formula & symmetry & method & lowest zone-centre optic mode frequency (negative when imaginary) [cm⁻¹] \\
\hline
CsKNa2Te2 & P4mm & PET-OMat-S (machine-learned potential) & 48.73 \\
ordered Cd₀.₅Mg₀.₅O & P6₃/mmc & MACE-MPA-0 (machine-learned potential) & -51.80 \\
Cr₂NbC₂ & R3̄m & SevenNet-l3i5 (machine-learned potential) & 142.9 \\
lanthanum vanadate (LaVO₄) & I4₁/a & HSE06 & 107.0 \\